Computed values

TiRu2Ge [Fm-3m] / r2SCAN+SOC / volume per atom 13.8 Å^3/atom
FePt2Au [P4/mmm] / PBEsol / volume per atom 14.7 Å^3/atom